Simulation summary

According to HSE06, monoclinic BiIn2YSeS3 (space group Pm) (remark: doubtful: the cells may differ in a second way, such as a distortion that only some of them made, so their differences needn't come from the stated change) has a computed min. direct gap of 1.435 eV.
According to LDA, Be4Se3O (space group P-43m) (+2% uniaxial strain along [110]) has a computed min. direct gap of 1.513 eV.